First-principles data

* amorphous Ga-Zn oxide (Ga:Zn = 5:1), Ga atom (with a share of the trapped electrons; neighbours O at 1.91, 1.92 and 1.98 Å; nearest metal Ga at 2.60 Å; 1.38 Å from the defect) at an O vacancy (charge 0; the missing O was bonded to 3 Ga; nearest metals Ga at 1.4 Å, Ga at 1.6 Å, Ga at 2.0 Å, Ga at 2.8 Å and Zn at 3.1 Å): r2SCAN (remark: not checked against measurements; a learned potential made the glass; with the core hole its sign may differ) ΔE_B(Ga 1s, initial state) with respect to the pristine-film Ga average -0.06 eV, initial-state gallium 1s core-electron binding energy minus that of the same atom without the defect -0.03 eV
* amorphous In-Ga-Zn oxide (In:Ga:Zn = 1:4:1), Ga atom (bonded to 5 O; to 4 O without the defect; 3.71 Å from the defect) at an O vacancy holding one H (charge -1; as H on metal; the missing O was bonded to 2 Ga; nearest metals Ga at 1.9 Å, Ga at 2.3 Å, Zn at 2.6 Å, Ga at 2.9 Å and Zn at 3.0 Å): r2SCAN (remark: not checked against measurements; a learned potential made the glass; metals trap two of the electrons, and in HSE06 such forms are almost never as stable as charge +1; without the cell's charged background, about 0.2 eV higher per unit of positive charge; with the core hole its sign may differ) ΔE_B(Ga 1s, initial state) with respect to the pristine-film Ga average -0.02 eV, initial-state gallium 1s core-electron binding energy minus that of the same atom without the defect -0.01 eV
* non-crystalline In–Ga–Zn oxide with [In]:[Ga]:[Zn] = 2:1:2, Ga atom (bonded to 5 O; 3.15 Å from the defect) at interstitial H (charge -1; as a hydroxyl; nearest metals Zn at 2.4 Å, In at 2.5 Å, Zn at 2.6 Å, Zn at 3.0 Å and In at 3.0 Å): r2SCAN (remark: not checked against measurements; a learned potential made the glass; it may ionize in a larger cell; metals trap two of the electrons, and in HSE06 such forms are almost never as stable as charge +1; includes a lasting rearrangement of the glass; without the cell's charged background, about 0.2 eV higher per unit of positive charge; with the core hole its sign may differ) ΔE_B(Ga 1s, initial state) with respect to the pristine-film Ga average -0.09 eV, initial-state gallium 1s core-electron binding energy minus that of the same atom without the defect 0.10 eV
* amorphous Ga-Zn oxide (Ga:Zn = 2:1), Ga atom (bonded to 4 O; 3.30 Å from the defect) at an O vacancy (charge +2; the missing O was bonded to 3 Ga; nearest metals Ga at 2.7 Å, Ga at 2.7 Å, Ga at 3.3 Å, Zn at 3.3 Å and Ga at 3.3 Å): r2SCAN (remark: not checked against measurements; a learned potential made the glass; without the cell's charged background, about 0.2 eV higher per unit of positive charge; with the core hole its sign may differ) ΔE_B(Ga 1s, initial state) with respect to the pristine-film Ga average -0.07 eV, initial-state gallium 1s core-electron binding energy minus that of the same atom without the defect -0.01 eV
* amorphous In-Ga-Zn oxide (In:Ga:Zn = 3:2:1), Ga atom (neighbours O at 1.83, 1.91, 1.94 and 2.23 Å; H at 1.63 Å; nearest metal In at 2.84 Å; 1.63 Å from the defect) at an O vacancy holding one H (charge -1; as H on metal; the missing O was bonded to 2 In, 1 Ga and 1 Zn; nearest metals Ga at 1.9 Å, Zn at 2.1 Å, In at 2.2 Å, In at 2.4 Å and In at 3.6 Å): r2SCAN (remark: not checked against measurements; a learned potential made the glass; it may ionize in a larger cell; metals trap two of the electrons, and in HSE06 such forms are almost never as stable as charge +1; without the cell's charged background, about 0.2 eV higher per unit of positive charge; with the core hole its sign may differ) ΔE_B(Ga 1s, initial state) with respect to the pristine-film Ga average -0.08 eV, initial-state gallium 1s core-electron binding energy minus that of the same atom without the defect -0.19 eV
* non-crystalline In–Ga–Zn oxide with [In]:[Ga]:[Zn] = 1:3:2, Ga atom (bonded to 5 O; 3.73 Å from the defect) at an O vacancy holding one H (charge +1; as H on metal; the missing O was bonded to 2 Ga and 2 Zn; nearest metals Zn at 1.7 Å, Ga at 1.9 Å, Ga at 2.3 Å, Zn at 2.4 Å and Ga at 3.4 Å): r2SCAN (remark: not checked against measurements; a learned potential made the glass; without the cell's charged background, about 0.2 eV higher per unit of positive charge; with the core hole its sign may differ) ΔE_B(Ga 1s, initial state) with respect to the pristine-film Ga average 0.26 eV, initial-state gallium 1s core-electron binding energy minus that of the same atom without the defect 0.25 eV
* non-crystalline In–Ga–Zn oxide with [In]:[Ga]:[Zn] = 1:2:1, Ga atom (bonded to 5 O; 2.91 Å from the defect) at interstitial H (charge -1; as a hydroxyl; nearest metals Zn at 2.5 Å, Zn at 2.5 Å, Ga at 2.6 Å, Ga at 2.6 Å and Ga at 2.9 Å): r2SCAN (remark: not checked against measurements; a learned potential made the glass; metals trap two of the electrons, and in HSE06 such forms are almost never as stable as charge +1; includes a lasting rearrangement of the glass; without the cell's charged background, about 0.2 eV higher per unit of positive charge; with the core hole its sign may differ) ΔE_B(Ga 1s, initial state) with respect to the pristine-film Ga average 0.30 eV, initial-state gallium 1s core-electron binding energy minus that of the same atom without the defect 0.28 eV
* amorphous Ga-Zn mixed oxide with a molar Ga-to-Zn ratio of 1:2, Ga atom (bonded to 4 O; 2.45 Å from the defect) at interstitial H (charge +1; as a hydroxyl; nearest metals Ga at 2.5 Å, Zn at 2.5 Å, Zn at 2.8 Å, Ga at 3.0 Å and Zn at 3.3 Å): r2SCAN (remark: not checked against measurements; a learned potential made the glass; includes a lasting rearrangement of the glass; without the cell's charged background, about 0.2 eV higher per unit of positive charge; with the core hole its sign may differ) ΔE_B(Ga 1s, initial state) with respect to the pristine-film Ga average 0.02 eV, initial-state gallium 1s core-electron binding energy minus that of the same atom without the defect 0.21 eV
* amorphous Ga-Zn oxide (Ga:Zn = 1:5), Ga atom (bonded to 4 O; 3.72 Å from the defect) at an O vacancy holding two H (charge 0; as two H on metals; the missing O was bonded to 1 Ga and 3 Zn; nearest metals Zn at 1.6 Å, Ga at 2.0 Å, Zn at 2.2 Å, Zn at 2.3 Å and Ga at 3.3 Å): r2SCAN (remark: not checked against measurements; a learned potential made the glass; with the core hole its sign may differ) ΔE_B(Ga 1s, initial state) with respect to the pristine-film Ga average -0.18 eV, initial-state gallium 1s core-electron binding energy minus that of the same atom without the defect -0.03 eV
* a-InGaZnO₄ model prepared by cooling at 3 K/ps, Ga atom (bonded to 4 O; 3.70 Å from the defect) at an O vacancy (charge +2; the missing O was bonded to 1 In, 1 Ga and 1 Zn; nearest metals In at 2.1 Å, Ga at 2.4 Å, Zn at 2.7 Å, Ga at 3.6 Å and Ga at 3.7 Å): r2SCAN (remark: not checked against measurements; a learned potential made the glass; includes a lasting rearrangement of the glass; without the cell's charged background, about 0.2 eV higher per unit of positive charge; with the core hole its sign may differ) ΔE_B(Ga 1s, initial state) with respect to the pristine-film Ga average 0.08 eV, initial-state gallium 1s core-electron binding energy minus that of the same atom without the defect 0.18 eV
* amorphous In-Ga mixed oxide with a molar In-to-Ga ratio of 1:2, Ga atom (bonded to 5 O; 3.59 Å from the defect) at an O vacancy holding one H (charge -1; as H on metal; the missing O was bonded to 1 In and 2 Ga; nearest metals Ga at 1.8 Å, In at 2.1 Å, Ga at 2.4 Å, In at 3.0 Å and Ga at 3.6 Å): r2SCAN (remark: not checked against measurements; a learned potential made the glass; it may ionize in a larger cell; metals trap two of the electrons, and in HSE06 such forms are almost never as stable as charge +1; without the cell's charged background, about 0.2 eV higher per unit of positive charge; with the core hole its sign may differ) ΔE_B(Ga 1s, initial state) with respect to the pristine-film Ga average 0.22 eV, initial-state gallium 1s core-electron binding energy minus that of the same atom without the defect -0.01 eV
* amorphous In-Ga mixed oxide with a molar In-to-Ga ratio of 1:1, Ga atom (bonded to 4 O; 3.90 Å from the defect) at interstitial H (charge -1; as H on metal; nearest metals In at 1.8 Å, In at 2.1 Å, In at 3.1 Å, Ga at 3.3 Å and Ga at 3.3 Å): r2SCAN (remark: not checked against measurements; a learned potential made the glass; usually not the lowest form at this charge; includes a lasting rearrangement of the glass; without the cell's charged background, about 0.2 eV higher per unit of positive charge; with the core hole its sign may differ) ΔE_B(Ga 1s, initial state) with respect to the pristine-film Ga average -0.19 eV, initial-state gallium 1s core-electron binding energy minus that of the same atom without the defect -0.06 eV
* amorphous In-Ga-Zn oxide (In:Ga:Zn = 2:3:1), Ga atom (neighbours O at 1.84, 1.85 and 1.89 Å; H at 1.55 Å; nearest metal Ga at 3.00 Å; 1.55 Å from the defect) at an O vacancy holding two H (charge 0; as two H on metals; the missing O was bonded to 1 In and 2 Ga; nearest metals In at 1.9 Å, Ga at 2.0 Å, Ga at 2.5 Å, Ga at 3.2 Å and Ga at 3.6 Å): r2SCAN (remark: not checked against measurements; a learned potential made the glass; includes a lasting rearrangement of the glass; with the core hole its sign may differ) ΔE_B(Ga 1s, initial state) with respect to the pristine-film Ga average 0.21 eV, initial-state gallium 1s core-electron binding energy minus that of the same atom without the defect 0.11 eV
* amorphous In-Ga oxide (In:Ga = 1:5), Ga atom (bonded to 5 O; 3.52 Å from the defect) at an O vacancy holding one H (charge -1; as H on metal; the missing O was bonded to 1 In and 2 Ga; nearest metals Ga at 1.7 Å, In at 1.8 Å, Ga at 2.2 Å, Ga at 3.2 Å and Ga at 3.3 Å): r2SCAN (remark: not checked against measurements; a learned potential made the glass; metals trap two of the electrons, and in HSE06 such forms are almost never as stable as charge +1; without the cell's charged background, about 0.2 eV higher per unit of positive charge; with the core hole its sign may differ) ΔE_B(Ga 1s, initial state) with respect to the pristine-film Ga average -0.38 eV, initial-state gallium 1s core-electron binding energy minus that of the same atom without the defect -0.14 eV
* amorphous In-Ga oxide (In:Ga = 2:1), Ga atom (bonded to 4 O; 2.38 Å from the defect) at an O vacancy holding two H (charge +2; as one H on metal and a hydroxyl; the missing O was bonded to 4 In; nearest metals In at 2.1 Å, In at 2.2 Å, In at 2.5 Å, In at 2.6 Å and Ga at 3.6 Å): r2SCAN (remark: not checked against measurements; a learned potential made the glass; without the cell's charged background, about 0.2 eV higher per unit of positive charge; with the core hole its sign may differ) ΔE_B(Ga 1s, initial state) with respect to the pristine-film Ga average 0.17 eV, initial-state gallium 1s core-electron binding energy minus that of the same atom without the defect 0.49 eV
* amorphous Ga2O3, Ga atom (bonded to 5 O; 2.71 Å from the defect) at interstitial H (charge -1; as H on metal; nearest metals Ga at 1.5 Å, Ga at 2.6 Å, Ga at 2.6 Å, Ga at 2.7 Å and Ga at 3.4 Å): r2SCAN (remark: not checked against measurements; a learned potential made the glass; usually not the lowest form at this charge; without the cell's charged background, about 0.2 eV higher per unit of positive charge; with the core hole its sign may differ) ΔE_B(Ga 1s, initial state) with respect to the pristine-film Ga average -0.21 eV, initial-state gallium 1s core-electron binding energy minus that of the same atom without the defect -0.07 eV
* amorphous Ga-Zn mixed oxide with a molar Ga-to-Zn ratio of 1:1, Ga atom (bonded to 4 O; 3.06 Å from the defect) at interstitial H (charge -1; as H on metal; nearest metals Zn at 1.7 Å, Zn at 1.8 Å, Ga at 3.0 Å, Ga at 3.1 Å and Ga at 3.1 Å): r2SCAN (remark: not checked against measurements; a learned potential made the glass; usually not the lowest form at this charge; without the cell's charged background, about 0.2 eV higher per unit of positive charge; with the core hole its sign may differ) ΔE_B(Ga 1s, initial state) with respect to the pristine-film Ga average 0.14 eV, initial-state gallium 1s core-electron binding energy minus that of the same atom without the defect -0.08 eV
* non-crystalline In–Ga–Zn oxide with [In]:[Ga]:[Zn] = 10:1:1, Ga atom (neighbours O at 1.87, 1.91 and 1.93 Å; H at 1.55 Å; nearest metal In at 3.04 Å; 1.55 Å from the defect) at an O vacancy holding one H (charge -1; as H on metal; the missing O was bonded to 2 In and 1 Ga; nearest metals In at 1.6 Å, In at 2.1 Å, Ga at 2.4 Å, Zn at 3.6 Å and In at 3.9 Å): r2SCAN (remark: not checked against measurements; a learned potential made the glass; it may ionize in a larger cell; metals trap two of the electrons, and in HSE06 such forms are almost never as stable as charge +1; without the cell's charged background, about 0.2 eV higher per unit of positive charge; with the core hole its sign may differ) ΔE_B(Ga 1s, initial state) with respect to the pristine-film Ga average 0.48 eV, initial-state gallium 1s core-electron binding energy minus that of the same atom without the defect 0.09 eV